Simulation summary

According to DFT (r2SCAN), Cr₃Ni₂ (P4/mmm) (remark: doubtful) has a D(E) averaged from about 0.2 eV below to about 0.2 eV above E_F of 0.924 states/eV per atom, a spin polarisation near the Fermi level of 81.80 %, a G_VRH of 90.88 GPa, an E_Hill of 228.5 GPa, an elastic stiffness c11 of 238.0 GPa and an elastic stiffness c12 of 122.2 GPa.